Simulation summary

| formula | space group | functional | result |
|---|---|---|---|
| Al3CrSc3Si2 | P-62m, No. 189 | r2SCAN | average Bader volume of Sc 11.6 Å³; average Bader volume of Cr 21.8 Å³; average Bader volume of Al 13.4 Å³; average Bader volume of Si 29.1 Å³ |
| La3Ba2Te6 | C2/m, No. 12 | r2SCAN+rVV10 | average Bader volume of Ba 29.6 Å³; average Bader volume of La 24.3 Å³; average Bader volume of Te 51.7 Å³ |
| IrMg2Y | Pnma, No. 62 | r2SCAN | average Bader volume of Y 18.2 Å³; average Bader volume of Mg 9.1 Å³; average Bader volume of Ir 48.9 Å³ |
| Sn3GaSc5 | P6_3/mcm, No. 193 | r2SCAN | average Bader volume of Sc 12.8 Å³; average Bader volume of Ga 24.2 Å³; average Bader volume of Sn 36.6 Å³ |
| Mo2CuSbO8 | C2/c, No. 15 | r2SCAN | average Bader volume of Cu 9.8 Å³; average Bader volume of Mo 9.1 Å³; average Bader volume of Sb 18.3 Å³; average Bader volume of O 12.5 Å³ |
| PtZnAsO6 | P-31c, No. 163 | r2SCAN | average Bader volume of Zn 9.0 Å³; average Bader volume of Pt 11.8 Å³; average Bader volume of As 5.9 Å³; average Bader volume of O 11.2 Å³ |
| Zn4Pd5Nb | P4/mmm, No. 123 | r2SCAN | average Bader volume of Nb 14.5 Å³; average Bader volume of Pd 16.8 Å³; average Bader volume of Zn 11.2 Å³ |
| PuRb2F6 | P-3m1, No. 164 | r2SCAN+U | average Bader volume of Rb 25.5 Å³; average Bader volume of Pu 16.3 Å³; average Bader volume of F 16.4 Å³ |
| La2NiAuZn | P21/m | r2SCAN | average Bader volume of La 23.5 Å³; average Bader volume of Ni 18.9 Å³; average Bader volume of Au 31.0 Å³; average Bader volume of Zn 18.0 Å³ |
| UPa3Cs3S8 | R-3m, No. 166 | r2SCAN+rVV10 | average Bader volume of Cs 36.7 Å³; average Bader volume of Pa 21.2 Å³; average Bader volume of U 21.1 Å³; average Bader volume of S 31.6 Å³ |
| AuRb3S2 | R-3c, No. 167 | r2SCAN+rVV10 | average Bader volume of Rb 30.3 Å³; average Bader volume of Au 35.8 Å³; average Bader volume of S 38.5 Å³ |
| lithium hexafluorozirconate | P-31m, No. 162 | r2SCAN | average Bader volume of Li 2.9 Å³; average Bader volume of Zr 9.8 Å³; average Bader volume of F 13.8 Å³ |
| TlAg2TcBr8 | P-1 | r2SCAN+rVV10 | average Bader volume of Tl 25.4 Å³; average Bader volume of Ag 21.7 Å³; average Bader volume of Tc 13.9 Å³; average Bader volume of Br 32.2 Å³ |
| Ga2ZnAu8 | P-1, No. 2 | r2SCAN | average Bader volume of Au 19.4 Å³; average Bader volume of Zn 11.9 Å³; average Bader volume of Ga 11.9 Å³ |
| Zr2FeNiIr2Al2 | P-4m2 | r2SCAN | average Bader volume of Zr 12.1 Å³; average Bader volume of Fe 14.8 Å³; average Bader volume of Ni 14.9 Å³; average Bader volume of Ir 26.1 Å³; average Bader volume of Al 7.3 Å³ |
| ScYTe2 | P-3m1, No. 164 | r2SCAN+rVV10 | average Bader volume of Y 17.3 Å³; average Bader volume of Sc 12.7 Å³; average Bader volume of Te 39.6 Å³ |